{"formula": "Mn3Zn2Al", "sg": "P4/mmm", "xc": "MACE-MPA-0 (machine-learned potential)", "remark": "without LO-TO splitting", "highest-frequency Γ mode without LO–TO splitting [cm-1]": 299}